Simulation summary

NbSn3S8 (space group P-3m1, #164)
functional: PET-OMat-S (machine-learned potential)
remark: doubtful: it includes the strain energy of another functional's geometry
heat of formation: -0.47 eV per atom